First-principles data

When BiIn2Te (001) [Cmcm] (t_film = 9.2 Å) is calculated with HSE06, the N(E) within ~0.2 eV of E_F is 0.233 states/eV per atom. We ran BEEF-vdW on Bi2PdCa6 (10-10) [P-62m] (t_film = 7.2 Å) and found that its N(E) within ~0.2 eV of E_F is 0.579 states/eV per atom. We ran r2SCAN on Zr3NO [R-3] and found that its N(E) within ~0.2 eV of E_F is 0.461 states/eV per atom. When NiCrSrP2 [I-4m2] is calculated with r2SCAN, the N(E) within ~0.2 eV of E_F is 0.593 states/eV per atom, the isotropic shear modulus μ (Hill approximation) is 52.11 GPa, the Hill-averaged Young's modulus is 131.0 GPa, the elastic stiffness constant C11 is 205.5 GPa, the elastic stiffness constant C12 is 53.85 GPa and the elastic stiffness constant C13 is 55.97 GPa. We ran HSE06 on CuGe3As4 (010) [Pmn21] (t_film = 13.3 Å) and found that its N(E) within ~0.2 eV of E_F is 0.298 states/eV per atom. We ran r2SCAN+SOC on Zr6Hf3N (110) [Cmc21] (t_film = 8.3 Å) and found that its N(E) within ~0.2 eV of E_F is 0.981 states/eV per atom. When InHf5 (10-10) [P-62m] (t_film = 14.1 Å) is calculated with HSE06, the N(E) within ~0.2 eV of E_F is 0.635 states/eV per atom. When MoScC2 [P63/mmc] is calculated with r2SCAN, the N(E) within ~0.2 eV of E_F is 0.626 states/eV per atom.